{"compound": "ordered Rb0.25K0.5Na0.25Br", "space_group": "P2/m, monoclinic", "system": "lattice fixed to that of RbK2NaI4", "method": "HSE06", "computed direct band gap [eV]": 4.817}
{"compound": "RbNaCdTe2", "space_group": "I-4m2, tetragonal", "method": "TPSS", "computed direct band gap [eV]": 1.200}
{"compound": "BeCdSe2", "space_group": "Pmn21", "method": "HISS+SOC", "computed direct band gap [eV]": 2.824}
{"compound": "ScSbS2", "space_group": "P1, triclinic", "system": "lattice fixed to that of ScBiS2", "method": "PBEsol", "computed direct band gap [eV]": 1.058}